With r2SCAN ΔSCF on r2SCAN+rVV10 geometries, we obtain for a surface Ir atom (bonded to 9 Ir, and to C of the adsorbate; 0.1 Å above the adsorbate-free surface's top heavy atom) beside intact adsorbed CF3 on clean Ir(111) (surface concentration Γ = 0.98 nm⁻²) (remark: its lab check passed, but had no case like this) an EB(Ir 4f7/2) (EF = 0, calibrated to one experimental line) of 60.59 eV, an EB(Ir 4f7/2) − EB(substrate Ir 4f7/2) of -0.22 eV, an initial-state component of the Ir 4f7/2 binding energy shift with respect to the substrate line of -0.44 eV and an Ir 4f7/2 XPS shift due to final-state effects, measured from the substrate's own peak of 0.22 eV.